{"formula": "isolated Ti adatom on Re(0001) at an A step (square microfacet)", "xc": "transition-state theory on r2SCAN+rVV10", "remark": "this method missed its lab check on barriers; the prefactor is assumed, and may be tenfold off", "exchange rate per path for step descent at 25 °C [s⁻¹]": 0.014, "exchange rate per path for step descent at 100 °C [s⁻¹]": 10, "exchange rate per path for step descent at 250 °C [s⁻¹]": 18000, "exchange rate per path for step descent at 400 °C [s⁻¹]": 1.1e+06}
{"formula": "Pd adatom at a close-packed Al(100) step", "xc": "transition-state theory on RPBE with r2SCAN+rVV10's prefactor", "remark": "the same calculation in r2SCAN+rVV10 missed its lab check on barriers; the prefactor is assumed, and may be tenfold off", "exchange rate per path for step descent at 25 °C [s⁻¹]": 67000, "exchange rate per path for step descent at 100 °C [s⁻¹]": 2.3e+06, "exchange rate per path for step descent at 250 °C [s⁻¹]": 1.3e+08, "exchange rate per path for step descent at 400 °C [s⁻¹]": 1.3e+09}